Crystal	Symmetry	System	Method	Mean outward shift of the defect site's first shell of neighbours [Å]	Largest shift of a host atom [Å]
Y3InP4	Pm-3m, No. 221	neutral point defect V_P (next to 6 Y), 32 atoms per supercell	r2SCAN meta-GGA	0.060	0.060
Pt2Si3	P63/mmc, No. 194	neutral point defect Pt_Si (4-fold site), 30 atoms per supercell	DFT (PBE)	0.376	0.499